zinc cobalt oxide Zn2CoO4 (Imma) | GGA-PBE | density: 5.78 g/cm³ | energy above competing phases: 47 meV/atom | cohesive energy: 3.99 eV/atom | states at Fermi level: 0.51 per eV per atom
calcium lead sulfide Ca2PbS3 (P-3m1) | r²SCAN | density: 4.36 g/cm³ | energy above competing phases: 16 meV/atom | cohesive energy: 4.49 eV/atom
NaPS3 (P2_1/m) | GGA-PBE | density: 1.97 g/cm³ | energy above competing phases: -9 meV/atom | cohesive energy: 3.33 eV/atom
AgAuC2N2 (Immm) | r²SCAN | density: 5.77 g/cm³ | energy above competing phases: 402 meV/atom | cohesive energy: 4.81 eV/atom
BaAg3Al2 (P6/mmm) | r²SCAN | density: 6.52 g/cm³ | energy above competing phases: 110 meV/atom | cohesive energy: 3.15 eV/atom | states at Fermi level: 0.59 per eV per atom
sodium manganese chromium oxide NaMnCrO4 (P4_122) | r²SCAN+U | density: 4.22 g/cm³
intermetallic Nb2W7In (P4/mmm), spin-paired calculation | r²SCAN | density: 15.63 g/cm³ | cohesive energy: 7.06 eV/atom | states at Fermi level: 0.773 per eV per atom
intermetallic Ti4NiCu (P4/mmm) | r²SCAN | density: 5.85 g/cm³ | energy above competing phases: 1 meV/atom | cohesive energy: 4.74 eV/atom | states at Fermi level: 0.63 per eV per atom
cesium copper bromide Cs8Cu7Br16 (Immm) | r²SCAN | density: 3.82 g/cm³ | energy above competing phases: 37 meV/atom | cohesive energy: 2.97 eV/atom
ruthenium arsenide RuAs2 (Fm-3m) | r²SCAN | density: 8.03 g/cm³ | energy above competing phases: 366 meV/atom | cohesive energy: 4.10 eV/atom | states at Fermi level: 0.53 per eV per atom; vs experimental value: RuAs2 (loellingite, Pnnm): density 8.364 g/cm³ (298 K)
copper manganese fluoride CuMnF6 (P-1) | r²SCAN | density: 4.22 g/cm³ | energy above competing phases: -56 meV/atom | cohesive energy: 3.90 eV/atom
manganese rhodium titanium oxide Mn2RhTiO6 (P1) | r²SCAN+U | density: 5.53 g/cm³
cesium bismuth telluride CsBiTe4 (P4/nbm) | r²SCAN+rVV10 | density: 6.13 g/cm³ | energy above competing phases: 62 meV/atom | cohesive energy: 2.65 eV/atom
ScAsO4·2H2O (P2_1/c) | r²SCAN+rVV10 | density: 2.82 g/cm³ | energy above competing phases: 1 meV/atom | cohesive energy: 4.61 eV/atom
lanthanum rhodium silicide La2RhSi3 (P6/mmm) | r²SCAN | density: 5.93 g/cm³ | energy above competing phases: -60 meV/atom | cohesive energy: 5.54 eV/atom | states at Fermi level: 0.35 per eV per atom
Fe2OsO6 (P-31m) | r²SCAN+U | density: 7.21 g/cm³ | energy above competing phases: 35 meV/atom | states at Fermi level: 0.13 per eV per atom